DFT results

GGA-PBE gives the (112̄0) facet of NiZnInSb (P3m1, no. 156) (4.2 Å film) a DOS within ~0.2 eV of EF of 0.871 states/eV per atom.
GGA-PBE predicts that Al2In2BP5 (Cm) has a formation energy from the elements of -0.29 eV/atom.
GGA-PBEsol gives the point defect Fe(Al) (site 3 of 3) in Al₅BN₆ (R3, no. 146) (1 in 20) an a of 5.255 Å, a lattice parameter c of 14.51 Å, an average distance from the dopant site to its 4 nearest neighbors of 1.965 Å and a ΔV_atom/V_atom of 0.307 %.
revTPSS predicts that the (112̄0) facet of Hg₄ZnSe₅ (R3m, no. 160) (8.7 Å film) (remark: doubtful: it includes the strain energy of another functional's geometry) has a surface energy σ of 0.12 J/m².
PW91 predicts that the point defect Va(Ga)⁰ in GaAlAsSb (R3m, no. 160) (28-atom cell) (remark: doubtful) has a total magnetization of the cell of 0.000 μ_B and a highest spin moment of any atom of 0.000 μ_B.
PET-MAD-S 1.6 (machine-learned potential) predicts that the (112̄0) facet of InAlPAs (R3m, no. 160) (8.2 Å film) has a surface energy σ of 0.70 J/m².
LDA gives the point defect Fᵢ⁰ in zinc-blende SiGe (F4̄3m, no. 216) (32-atom cell, Si-rich) (remark: doubtful: it includes the strain energy of another functional's geometry) a ΔEf of -1.90 eV.
PET-OMAD-S (machine-learned potential) predicts that the (010) facet of Cu₃Al (P2₁/m, no. 11) (6.7 Å film) has a surface energy σ of 1.74 J/m².
GGA-PBE gives the point defect Zr(Ta)⁰ (next to 4 Si, 7 Ta and 4 Zr) in ZrTa₃Si₂ (Pmc2₁, no. 26) (24-atom cell) a mean outward displacement of first-shell atoms from the defect site of 0.015 Å and a largest displacement magnitude among host-lattice atoms of 0.044 Å.
GGA-PBE gives the (110) surface of zinc-blende AlAs (F-43m) (4.1 Å film) a surface energy σ of 0.57 J/m².
RPBE+D4 gives Ga₃SeS₂ (C2/m, no. 12) an average volume per atom of 21.4 Å3/atom.
GGA-PBEsol predicts that AlInGa2O6 (R3) has a formation energy from the elements of -2.13 eV/atom.
GGA-PBE gives a sheet of ZrPt₃Se₈ (remark: doubtful: it includes the strain energy of another functional's geometry) an E_mix (reference: PtSe₂ and ZrSe₂ sheets of the same type) of 64.42 meV per atom.
vdW-DF-cx predicts that the (101) facet of Ni₂B (I4/mcm, no. 140) (8.0 Å film) has a WF of 5.01 eV.
optB88-vdW predicts that the (10-10) surface of TiPdGe (P-62m) (13.2 Å film) has a WF of 4.45 eV.
PBE0 predicts that the (112̄0) facet of InGa₂PAs₂ (P3m1, no. 156) (10.3 Å film) has a calculated energy band gap of 2.20 eV.
r²SCAN predicts that the (11-20) surface of Pb5S3Se2 (R-3m) (8.5 Å film) has an ionization energy of 4.75 eV.
PET-OMat-S (machine-learned potential) gives Cs₄CdPb₃Br₁₂ (Im3̄m, no. 229) a B0 of 20 GPa.
AM05 gives the (010) facet of TlVO₃ (Pbcm, no. 57) (11.0 Å film) an ionization energy of 6.63 eV.
r2SCAN+D3(BJ) gives the point defect S(Br) (site 4 of 12) in NaLiNb₂Br₁₂ (Pc, no. 7) (1 in 24) a calculated largest energy gap near the Fermi level of 1.117 eV and a calculated E_LUMO − E_HOMO of 0.512 eV.
GGA-PBEsol predicts that Pb₂TeSe (P4/mmm, no. 123) has a crystallographic density Dx of 8.376 g/cm^3, an average nearest-neighbor distance of 3.132 Å, a mean interatomic distance between selenium and its 6 nearest neighbouring atoms of 3.134 Å and a mean interatomic distance between tellurium and its 6 nearest neighbouring atoms of 3.134 Å.
r²SCAN gives BiSbSeTe₂ (Cm, no. 8) an a of 21.36 Å, a b of 4.278 Å, a lattice parameter c of 7.426 Å, a crystallographic density Dx of 6.567 g/cm^3, an average nearest-neighbor distance of 2.915 Å and an interaxial angle β in the conventional cell of 97.59 deg.
revTPSS predicts that a (100) film of SnGeO₄ (about 10 Å thick ({110} on the underlying tetragonal axes)) has an ionization energy of 7.80 eV.
MACE-MPA-0 (machine-learned potential) gives RuIr (P4/mmm, no. 123) a formation energy from the elements of -0.02 eV/atom.